Computed values

one Pb atom on free-standing monolayer 1H-TaS2 with O in place of one S of the upper face, where it lands from above by rev-vdW-DF2 -> Bader charge of Pb 1.11 e, Hirshfeld moment of Pb 0.00 μB, net spin moment 0.0 μB, shortest Pb-O distance 2.31 Å, shortest Pb-S distance 2.75 Å, shortest Pb-Ta distance 3.24 Å
one Pb atom on free-standing monolayer GaS with one S vacancy in the upper face, where it lands from below by r2SCAN+rVV10 -> Bader charge of Pb 0.65 e, Hirshfeld moment of Pb 0.78 μB, net spin moment 0.0 μB, shortest Pb-S distance 2.77 Å